DFT results

- reactant complex of the gas-phase ligand exchange Cu(dmap)2 + SiH2Cl2 → CuH(dmap) + SiHCl2OCH(CH2N(CH3)2)(CH3), doublet; dmap: 1-dimethylamino-2-propoxide: ωB97X-D3(BJ) r(Cu–O) of the scissile bond 2.01 angstrom, Mayer bond order for the copper–oxygen bond that undergoes cleavage in the reaction 0.80, r(Si–H) of the scissile bond 1.47 angstrom, Mayer bond order for the silicon–hydrogen bond that undergoes cleavage in the reaction 0.92, Cu–H separation for the bond created by the reaction 3.44 angstrom, Mayer bond order of the Cu–H bond formed in the reaction 0.00